compound	symmetry	theory	result
La3Rh2Cu2Si4	No. 71	r2SCAN	interband part of Im ε(ω) at a photon energy of 0.5 eV 65; interband part of Im ε(ω) at a photon energy of 0.75 eV 45; interband part of Im ε(ω) at a photon energy of 1 eV 30; interband part of Im ε(ω) at a photon energy of 1.25 eV 25; interband part of Im ε(ω) at a photon energy of 1.5 eV 18; interband part of Im ε(ω) at a photon energy of 2 eV 13
Sr2Cu6Zn3	No. 167	r2SCAN	interband part of Im ε(ω) at a photon energy of 0.5 eV 79; interband part of Im ε(ω) at a photon energy of 0.75 eV 42; interband part of Im ε(ω) at a photon energy of 1 eV 27; interband part of Im ε(ω) at a photon energy of 1.25 eV 20; interband part of Im ε(ω) at a photon energy of 1.5 eV 21; interband part of Im ε(ω) at a photon energy of 2 eV 15
TiAuGa2	No. 123	r2SCAN	interband part of Im ε(ω) at a photon energy of 3 eV 14; interband part of Im ε(ω) at a photon energy of 5 eV 11
AgIr2S4	No. 227	r2SCAN	interband part of Im ε(ω) at a photon energy of 0.5 eV 29; interband part of Im ε(ω) at a photon energy of 0.75 eV 5.5; interband part of Im ε(ω) at a photon energy of 1 eV 2.5; interband part of Im ε(ω) at a photon energy of 1.25 eV 2.1; interband part of Im ε(ω) at a photon energy of 1.5 eV 7.2; interband part of Im ε(ω) at a photon energy of 2 eV 3.5
La5As4Se	No. 71	r2SCAN+rVV10	interband part of Im ε(ω) at a photon energy of 3 eV 7.4; interband part of Im ε(ω) at a photon energy of 5 eV 7.3
NbV2Al	No. 123	r2SCAN	interband part of Im ε(ω) at a photon energy of 3 eV 22; interband part of Im ε(ω) at a photon energy of 5 eV 9.9
NbCoIrAl	No. 216	r2SCAN	interband part of Im ε(ω) at a photon energy of 0.5 eV 0.03; interband part of Im ε(ω) at a photon energy of 0.75 eV 0.16; interband part of Im ε(ω) at a photon energy of 1 eV 8.0; interband part of Im ε(ω) at a photon energy of 1.25 eV 13; interband part of Im ε(ω) at a photon energy of 1.5 eV 13; interband part of Im ε(ω) at a photon energy of 2 eV 26
CePuAs2	No. 123	r2SCAN+rVV10	interband part of Im ε(ω) at a photon energy of 3 eV 8.2; interband part of Im ε(ω) at a photon energy of 5 eV 8.6
VFe2Zn	Fm-3m	r2SCAN	interband part of Im ε(ω) at a photon energy of 3 eV 16; interband part of Im ε(ω) at a photon energy of 5 eV 7.6
Rh3Al5	No. 65	r2SCAN	interband part of Im ε(ω) at a photon energy of 0.5 eV 46; interband part of Im ε(ω) at a photon energy of 0.75 eV 37; interband part of Im ε(ω) at a photon energy of 1 eV 24; interband part of Im ε(ω) at a photon energy of 1.25 eV 13; interband part of Im ε(ω) at a photon energy of 1.5 eV 12; interband part of Im ε(ω) at a photon energy of 2 eV 14
La3Pt4Sn4	No. 71	r2SCAN	interband part of Im ε(ω) at a photon energy of 3 eV 12; interband part of Im ε(ω) at a photon energy of 5 eV 9.2
Sc2ZrRu5B2	P4/mbm	r2SCAN	interband part of Im ε(ω) at a photon energy of 0.5 eV 128; interband part of Im ε(ω) at a photon energy of 0.75 eV 58; interband part of Im ε(ω) at a photon energy of 1 eV 34; interband part of Im ε(ω) at a photon energy of 1.25 eV 23; interband part of Im ε(ω) at a photon energy of 1.5 eV 15; interband part of Im ε(ω) at a photon energy of 2 eV 14
Ba2NiSn3	No. 69	r2SCAN	interband part of Im ε(ω) at a photon energy of 0.5 eV 31; interband part of Im ε(ω) at a photon energy of 0.75 eV 28; interband part of Im ε(ω) at a photon energy of 1 eV 20; interband part of Im ε(ω) at a photon energy of 1.25 eV 14; interband part of Im ε(ω) at a photon energy of 1.5 eV 11; interband part of Im ε(ω) at a photon energy of 2 eV 11
dicopper tin trisulfide	No. 44	r2SCAN	interband part of Im ε(ω) at a photon energy of 0.5 eV 5.3; interband part of Im ε(ω) at a photon energy of 0.75 eV 5.9; interband part of Im ε(ω) at a photon energy of 1 eV 6.6; interband part of Im ε(ω) at a photon energy of 1.25 eV 6.4; interband part of Im ε(ω) at a photon energy of 1.5 eV 7.6; interband part of Im ε(ω) at a photon energy of 2 eV 4.8
Y3Pt4Si4	No. 71	r2SCAN	interband part of Im ε(ω) at a photon energy of 3 eV 7.0; interband part of Im ε(ω) at a photon energy of 5 eV 8.7
MoNi3Pd3	No. 176	r2SCAN	interband part of Im ε(ω) at a photon energy of 0.5 eV 116; interband part of Im ε(ω) at a photon energy of 0.75 eV 106; interband part of Im ε(ω) at a photon energy of 1 eV 78; interband part of Im ε(ω) at a photon energy of 1.25 eV 59; interband part of Im ε(ω) at a photon energy of 1.5 eV 49; interband part of Im ε(ω) at a photon energy of 2 eV 36
BaNiS2	P4/nmm	r2SCAN	interband part of Im ε(ω) at a photon energy of 0.5 eV 14; interband part of Im ε(ω) at a photon energy of 0.75 eV 4.2; interband part of Im ε(ω) at a photon energy of 1 eV 1.6; interband part of Im ε(ω) at a photon energy of 1.25 eV 7.9; interband part of Im ε(ω) at a photon energy of 1.5 eV 9.5; interband part of Im ε(ω) at a photon energy of 2 eV 3.1
Ca3Au4Zn4	Immm	r2SCAN	interband part of Im ε(ω) at a photon energy of 3 eV 5.3; interband part of Im ε(ω) at a photon energy of 5 eV 5.1
YMg3Cu8	No. 160	r2SCAN	interband part of Im ε(ω) at a photon energy of 0.5 eV 158; interband part of Im ε(ω) at a photon energy of 0.75 eV 59; interband part of Im ε(ω) at a photon energy of 1 eV 39; interband part of Im ε(ω) at a photon energy of 1.25 eV 27; interband part of Im ε(ω) at a photon energy of 1.5 eV 18; interband part of Im ε(ω) at a photon energy of 2 eV 11
Ca2La3Pt2	No. 12	r2SCAN	interband part of Im ε(ω) at a photon energy of 3 eV 5.7; interband part of Im ε(ω) at a photon energy of 5 eV 6.8
Ca4PtGa3	Pmm2	r2SCAN	interband part of Im ε(ω) at a photon energy of 3 eV 7.8; interband part of Im ε(ω) at a photon energy of 5 eV 5.1
RhCu2Zn4	No. 65	r2SCAN	interband part of Im ε(ω) at a photon energy of 0.5 eV 76; interband part of Im ε(ω) at a photon energy of 0.75 eV 82; interband part of Im ε(ω) at a photon energy of 1 eV 46; interband part of Im ε(ω) at a photon energy of 1.25 eV 34; interband part of Im ε(ω) at a photon energy of 1.5 eV 26; interband part of Im ε(ω) at a photon energy of 2 eV 16
La3C2Br3	C2221	r2SCAN+rVV10	interband part of Im ε(ω) at a photon energy of 3 eV 3.7; interband part of Im ε(ω) at a photon energy of 5 eV 2.9
MgNiPdZn	No. 119	r2SCAN	interband part of Im ε(ω) at a photon energy of 0.5 eV 34; interband part of Im ε(ω) at a photon energy of 0.75 eV 23; interband part of Im ε(ω) at a photon energy of 1 eV 22; interband part of Im ε(ω) at a photon energy of 1.25 eV 21; interband part of Im ε(ω) at a photon energy of 1.5 eV 19; interband part of Im ε(ω) at a photon energy of 2 eV 14